First-principles data

Crystal  Symmetry  Functional  Computed band gap [eV]
PbGe4SiN8  C2/m  DFT-r2SCAN  0.8